{"formula": "TiSi", "sg": "Pnma", "case": "O migration by the interstitial mechanism, at the highest saddle for diffusion in three dimensions, O next to 1 Si and 2 Ti", "xc": "r²SCAN", "nearest O–Si separation [angstrom]": 1.63, "nearest O–Ti separation [angstrom]": 1.91, "distance from O to the nearest ideal Si lattice site [angstrom]": 1.20, "site-to-site distance d for the O jump [angstrom]": 1.96}
{"formula": "(101) twin boundary containing interstitial O atoms in TiSi2 (Strukturbericht C54)", "case": "2.49 solute atoms per square nanometre, a-axis shortest, c-axis longest", "xc": "r²SCAN", "nearest-neighbour O–Si spacing (minimum) [angstrom]": 1.65, "Q_Bader of solute O [e]": -1.77, "dilation normal to the GB plane relative to the clean GB [angstrom]": 0.16}
{"formula": "interstitial O solute at the (011) twin interface in NiSi with the MnP structure", "case": "3.01 solutes per nm² of boundary", "xc": "r²SCAN", "nearest-neighbour O–Si spacing (minimum) [angstrom]": 1.65, "nearest-neighbour O–Ni spacing (minimum) [angstrom]": 1.98, "Q_Bader of solute O [e]": -1.43, "dilation normal to the GB plane relative to the clean GB [angstrom]": 0.34}
{"formula": "RhSi", "sg": "Pnma, No. 62", "case": "V_Si–O complex, O with 2 Si and 1 Rh neighbors", "xc": "r²SCAN", "nearest O–Si separation [angstrom]": 1.80, "nearest O–Rh separation [angstrom]": 2.15, "off-center displacement of O from the vacancy at the nearest ideal Si site [angstrom]": 0.99}